First-principles data

We ran SevenNet-0 (machine-learned potential) on RhPd in P4/mmm and found that its E_form is 0.08 eV atom⁻¹.
We ran GGA-PBEsol on Cs2PbSnBr6 in P4/mmm and found that its cell parameter a is 5.809 Å, its lattice parameter c is 11.63 Å, its crystal density is 4.532 g/cm3, its ⟨dNN⟩ is 3.130 Å and its avg. distance from Br to its 2 NNs is 2.906 Å.